Calculated properties

Q: What does rev-vdW-DF2 give for a neutral Au vacancy (next to 4 Al and 8 Pd) in Pd-Au-Al compound Pd4Au3Al (I4/mmm) (relative to the pure elements, supercell of 32 atoms) (remark: doubtful: it includes the strain energy of another functional's geometry)?
A: The E_form is 1.0 eV.

Task: estimate the r²SCAN result for a neutral Rb vacancy in Rb2MnF5 (rubidium manganese fluoride) (P4/mmm) (periodic cell with 32 atoms) (remark: doubtful).
Answer: M_tot per cell 0.016 μ_B and highest spin magnetic moment among all atomic sites 3.183 μ_B